Crystal  Space group  System  Functional  Remark  Specific surface energy [J/m2]  experiment
(110) tetragonal MgF₂ surface  -  16.4 Å thick  LDA  doubtful: it includes the strain energy of another functional's geometry  0.90  -
(11-20) ordered Ga₀.₅Al₀.₅N surface  P3m1, No. 156  4.8 Å thick  RPBE  doubtful: it includes the strain energy of another functional's geometry  1.87  -
(0001) hexagonal close-packed Zn surface  -  14.8 Å thick  PET-OMat-S (machine-learned potential)  -  0.40  surface energy = 0.575 J/m² (hcp, single crystal, (0001) face, cleavage)
(11-20) TaAgO₃ surface  R-3c, No. 167  8.2 Å thick  LDA  doubtful: it includes the strain energy of another functional's geometry  1.50  -
Sr2CuO3  Immm  (001) surface, 18.8 Å film  SevenNet-l3i5 (machine-learned potential)  -  0.59  -
(311) antifluorite Na₂Te surface  -  8.7 Å thick  GGA-PBEsol  -  0.47  -
(100) PbAu₂Ca₂ surface  P4/mbm, No. 127  7.8 Å thick  PBE+D3(BJ)  doubtful: it includes the strain energy of another functional's geometry  1.11  -
(110) L10 NiCo surface  -  5.1 Å thick  EAM (force field)  -  2.82  -
(001) MgTe surface  Fm-3m, No. 225  17.9 Å thick  TPSS  doubtful: it includes the strain energy of another functional's geometry  0.26  -
Co  Fm-3m  (110) surface, 3.7 Å film  EAM (force field)  -  3.50  Co (Fm-3m): mean surface energy = 2.282 J/m² (high temperature, near melting point)
WCr2Si6  C222  (001) surface, 12.8 Å film  MACE-MPA-0 (machine-learned potential)  -  1.75  -
Ni2AuAg  C2/m  (010) surface, 6.9 Å film  PET-OMat-S (machine-learned potential)  -  1.22  -
ZrO2  P42/nmc  (100) surface, 5.4 Å film  GGA-PBE  -  1.57  ZrO2 (tetragonal, P42/nmc): mean surface energy = 0.9 J/m² (nanostructure, surface enthalpy, nanocrystalline samples, area from XRD crystallite size, oxide melt solution calorimetry)
(110) NbBiTe₄ surface  Imma, No. 74  8.5 Å thick  SevenNet-l3i5+D3(BJ) (machine-learned potential)  -  0.33  -
LiFeP  P4/nmm  (100) surface, 9.1 Å film  PET-OMat-S (machine-learned potential)  -  1.51  -
(110) rock-salt NaCl surface  -  11.9 Å thick  LAK  doubtful: it includes the strain energy of another functional's geometry  0.44  NaCl (Fm-3m): surface energy = 0.3 J/m² (single crystal)
(0001) 4H hexagonal Ag surface  -  4.8 Å thick  SCC-DFTB (tight binding)  -  1.02  Ag (Fm-3m): mean surface energy = 1.14 J/m²
(110) rock-salt LiH surface  -  14.2 Å thick  MACE-MPA-0 (machine-learned potential)  -  0.92  -
(110) L10 CuAu surface  P4/mmm, No. 123  8.1 Å thick  WC  doubtful: it includes the strain energy of another functional's geometry  1.38  -
(11-20) ordered In₀.₅Al₀.₅P₀.₅Sb₀.₅ surface  P3m1, No. 156  6.4 Å thick  GGA-PBE  -  0.32  -
(100) Si₃CGe₂ surface  I-4m2, No. 119  7.3 Å thick  PET-OMat-S (machine-learned potential)  -  0.96  -
(110) MoIrO₅ surface  Amm2, No. 38  6.8 Å thick  SCAN  doubtful: it includes the strain energy of another functional's geometry  1.15  -
Cd2SeTe  P3m1  (11-20) surface, 4.4 Å film  MACE-MPA-0 (machine-learned potential)  -  0.15  -
(001) rock-salt NbC surface  Fm-3m, No. 225  9.0 Å thick  PET-MAD-S 1.6 (machine-learned potential)  -  1.43  NbC (Fm-3m): mean surface energy = 2.35 J/m²